formula; symmetry; functional; remark; mixing enthalpy with respect to P-6m2 HfWN2 and P-6m2 HfWC2 [meV/atom]
CHfNW; P31m, no. 157; DFT-PBE; doubtful: it includes the strain energy of another functional's geometry; -79.65